Computed values

amorphous oxide with a metal composition of In:Ga:Zn = 3:2:1, O atom (neighbours Ga at 1.80 Å (which has 4 O), In at 2.15 Å (6 O), In at 2.22 Å (6 O); 2.6 Å from the defect) at an O vacancy (charge 0; the missing O was bonded to 1 In, 2 Ga and 1 Zn; nearest metals Ga at 1.8 Å, In at 1.8 Å, Zn at 2.5 Å, Ga at 2.5 Å and Ga at 3.5 Å)
functional: LAK ΔSCF on r2SCAN geometries
remark: not checked against measurements; a learned potential made the glass
O 1s core-level binding energy shift relative to the O average in the defect-free film: 0.41 eV

monoclinic HfO2 (P21/c), H_i–La_Hf center, charge -2, atom: O with 2 Hf at 1.98 to 2.08 Å, 1 La at 2.28 Å and 1 O at 2.42 Å, 2.3 Å from the defect
functional: HSE06 ΔSCF on r2SCAN geometries
remark: such values missed their lab check
ΔE_B(O 1s) relative to the same site in the perfect lattice: -1.03 eV
O 1s core-level shift with respect to the site-averaged pristine bulk value: -1.29 eV

non-crystalline HfO2 layer over a non-crystalline SiO2 underlayer, O atom (bonded to 3 Hf at 1.99 to 2.24 Å; 3.6 Å from the defect's centre; 3.1 Å into the amorphous HfO2 from the interface) at interstitial O (charge +2; 5.4 Å into the amorphous HfO2 from the interface) in a stack
functional: PBEsol ΔSCF on HSE06 geometries
remark: atoms' shifts narrowly missed their lab check; one small model of the interface; includes a wider rearrangement of the stack
ΔBE(O 1s) vs. the interior mean of defect-free amorphous HfO2: -0.33 eV
initial-state part of ΔE_B(O 1s) w.r.t. the mean E_B of interior sites in amorphous HfO2 with the defect absent: -0.19 eV
screening contribution to the O 1s binding-energy shift with respect to the average inside the a-HfO2 without the defect: -0.14 eV

amorphous GaZnO_x (Ga/Zn = 2/1), O atom (of a hydroxyl; neighbours Ga at 1.91 Å (which has 3 O), Zn at 1.98 Å (4 O); H at 0.966 Å; 0.97 Å from the defect) at interstitial H (charge -1; as a hydroxyl; nearest metals Zn at 2.3 Å, Ga at 2.5 Å, Ga at 3.1 Å, Zn at 3.4 Å and Ga at 3.4 Å)
functional: HSE06 ΔSCF on r2SCAN geometries
remark: a learned potential made the glass; metals trap two of the electrons; without the cell's charged background, about 0.2 eV higher per unit of positive charge
O 1s core-level binding energy shift relative to the O average in the defect-free film: 0.30 eV

a-InGaZnO4 model prepared by cooling at 3 K/ps, O atom (of those within 4 Å) whose 1s level changes most at an O vacancy holding two H (charge 0)
functional: LAK ΔSCF on r2SCAN geometries
remark: not checked against measurements; a learned potential made the glass; some sites include a lasting rearrangement of the glass
O 1s BE shift vs. the defect-free film's O mean (average of 8 sites): -0.16 eV
minimum ΔE_B(O 1s) over 8 sites, referenced to the mean for O in the defect-free film: -0.68 eV
highest O 1s core-level shift among 8 sites, relative to the mean O 1s binding energy of the defect-free film: 0.29 eV
O 1s binding energy shift scatter (1σ, 8 sites): 0.37 eV

sandwich of non-crystalline SiO2 between ruthenium (0001) slabs enriched in oxygen by 1.1 atoms per nm², O atom (bonded to 1 Nb at 1.80 Å and 1 Ru at 2.05 Å with an angle of 98°; bonded to the added Nb; 2.1 Å into the amorphous SiO2 from the electrode's outer plane) at Nb on Si's site (2.5 Å into the amorphous SiO2 from the electrode's outer plane) in a stack
functional: r2SCAN ΔSCF
remark: atoms' shifts narrowly missed their lab check; one small model of the interface; the shift's zero is unsure by a few tenths of an eV
O 1s binding energy minus its average over sites 3 to 5.5 Å from the metal in amorphous SiO2 without the defect: -2.25 eV

amorphous In-Ga-Zn oxide (In:Ga:Zn = 1:3:6), O atom (neighbours Ga at 1.82 Å (which has 4 O), Zn at 1.92 Å (4 O), In at 2.15 Å (5 O); 2.73 Å from the defect) at an O vacancy with one H 2.3 Å away (charge -1; as H on metal; the missing O was bonded to 1 Ga and 3 Zn; the metals nearest to the vacant site are Ga at 1.5 Å, Zn at 1.7 Å, Zn at 1.7 Å, Zn at 2.6 Å and In at 3.4 Å)
functional: LAK ΔSCF on r2SCAN geometries
remark: not checked against measurements; a learned potential made the glass; metals trap two of the electrons, and in HSE06 such forms are almost never as stable as charge +1; without the cell's charged background, about 0.2 eV higher per unit of positive charge
O 1s core-level binding energy shift relative to the O average in the defect-free film: -0.32 eV

amorphous Al2O3 on amorphous In3GaZn2O8, O atom (bonded to 3 Al at 1.76 to 1.91 Å; 2.7 Å from the defect's centre; 4.2 Å into the amorphous Al2O3 from the interface) at an O vacancy with added F (charge +1; 1.8 Å into the amorphous Al2O3 from the interface) in a stack
functional: HSE06 ΔSCF
remark: atoms' shifts narrowly missed their lab check; one small model of the interface; includes a wider rearrangement of the stack
O 1s chemical shift relative to the same atom in the absence of the defect: 0.75 eV

a-HfO2 between two TaN(001) contacts (4.8 extra O/nm²), O atom (bonded to 1 Hf at 1.98 Å and 3 Ta at 2.06 to 2.49 Å; 1.1 Å from the defect's centre; 1.2 Å outside the electrode's outer plane) at an N vacancy (0.3 Å outside the electrode's outer plane) in a stack
functional: LAK ΔSCF on r2SCAN geometries
remark: atoms' shifts narrowly missed their lab check; one small model of the interface; the stack has a lower, rebuilt form; includes a wider rearrangement of the stack; atoms move off their sites; the shift's zero is unsure by a few tenths of an eV
O 1s binding energy minus its average over sites 3 to 5.5 Å from the metal in amorphous HfO2 without the defect: 0.20 eV

amorphous oxide with a metal composition of In:Ga:Zn = 3:1:1, hydroxyl's O at interstitial H (charge +1)
functional: LAK ΔSCF on r2SCAN geometries
remark: a learned potential made the glass; without the cell's charged background, about 0.2 eV higher per unit of positive charge; some sites aren't minima in HSE06; some sites include a lasting rearrangement of the glass
O 1s BE shift vs. the defect-free film's O mean (average of 32 sites): 1.65 eV
minimum ΔE_B(O 1s) over 32 sites, referenced to the mean for O in the defect-free film: 0.75 eV
highest O 1s core-level shift among 32 sites, relative to the mean O 1s binding energy of the defect-free film: 2.19 eV
O 1s core-level shift (CLS) from the mean O 1s binding energy of the defect-free film, averaged over the 5 sites with 2 In and 1 Zn nearest neighbours: 1.67 eV
mean shift in O 1s core-electron binding energy (ΔCEBE) across the 13 sites whose first coordination shell is 3 In, measured from the O average in the defect-free film: 1.75 eV

α-cristobalite SiO2(101) with 4.9 single silanols per nm², O atom (in ClCrO2; bonded to Cr; accepting an H bond from O; one of 2 alike) of the adsorbed product of the step O-H* + CrO2Cl2 → O-CrO2Cl* + HCl, coverage 0.61 per nm²
functional: PBEsol ΔSCF on r2SCAN+rVV10 geometries
remark: not checked against measurements; the product may have lower forms; less sure, as electrons probably drifted into a level that the hole pulls down
O 1s core-electron binding energy shift (ΔCEBE) relative to O bound to Cr in an isolated CrO2Cl2 molecule: -0.94 eV

pristine (0001) facet of α-phase Al2O3, O atom (bonded to C; one of 3 alike) of intact adsorbed dicobalt hexacarbonyl tert-butylacetylene, coverage = 0.73/nm2
functional: HSE06 ΔSCF on r2SCAN+rVV10 geometries
remark: not checked against measurements; a bond of the surface opens; less sure, as electrons probably drifted into a level that the hole pulls down
core-level O 1s binding-energy shift (relative to O bonded to C in gaseous CCTBA): 0.13 eV

amorphous In-Ga-Zn oxide (In:Ga:Zn = 1:4:1), O atom (of a hydroxyl; neighbours Ga at 1.89 Å (which has 4 O), In at 2.35 Å (6 O), Zn at 2.38 Å (5 O); H at 0.970 Å; 0.97 Å from the defect) at interstitial H (charge +1; as a hydroxyl; nearest metals Ga at 2.4 Å, In at 2.7 Å, Ga at 3.0 Å, Zn at 3.1 Å and Ga at 3.4 Å)
functional: LAK ΔSCF on r2SCAN geometries
remark: a learned potential made the glass; without the cell's charged background, about 0.2 eV higher per unit of positive charge
O 1s core-level binding energy shift relative to the O average in the defect-free film: 1.46 eV

bare GaAs(110), O atom (bonded to C, and to Ga of the surface) of intact adsorbed hexafluoroacetylacetone (enol), coverage 0.74 per nm²
functional: HSE06 ΔSCF on r2SCAN+rVV10 geometries
remark: not checked against measurements
core-level O 1s binding-energy shift relative to O bonded to C in gaseous Hhfac: -2.84 eV

a-Ta2O5 with OH coverage of 4.7 nm⁻², O atom (in C4H13N2OTi; bonded to H and Ti; donating an H bond to O) of the adsorbed product of the step O-Ti(NMe2)3* + H2O → O-Ti(NMe2)2(OH)* + HNMe2 (earlier: Ti(NMe2)4 binds at O-H and loses NMe2 as HNMe2), coverage = 0.79/nm2
functional: r2SCAN ΔSCF on r2SCAN+rVV10 geometries
remark: not checked against measurements; one small patch, and a learned potential made the glass; the surface is metastable, as it has a lower form; the product may have lower forms
oxygen 1s core-electron binding energy shift (ΔCEBE) from O bonded to 2 H in gaseous H2O: -4.21 eV
initial-state component of the O 1s binding energy shift with respect to O coordinated by 2 H atoms in gaseous H2O: -0.44 eV
core-hole screening part of the O 1s CLS relative to O coordinated to 2 H in an isolated H2O molecule: -3.77 eV

Ga2O3 in the amorphous state, O atom (of a hydroxyl; neighbours Ga at 1.87 Å (which has 4 O), Ga at 1.96 Å (5 O); H at 0.986 Å; 0.99 Å from the defect) at interstitial H (charge -1; as a hydroxyl; nearest metals Ga at 2.5 Å, Ga at 2.5 Å, Ga at 2.7 Å, Ga at 2.9 Å and Ga at 3.1 Å)
functional: LAK ΔSCF on r2SCAN geometries
remark: a learned potential made the glass; metals trap two of the electrons; without the cell's charged background, about 0.2 eV higher per unit of positive charge
O 1s core-level binding energy shift relative to the O average in the defect-free film: 1.60 eV